DFT results

* CuLi2Cs3Te3 (P-1): r2SCAN+rVV10 enthalpy of formation -1.08 eV/atom
* Zn15PtHf16O48 (P1): HSE06 calculated energy gap 3.66 eV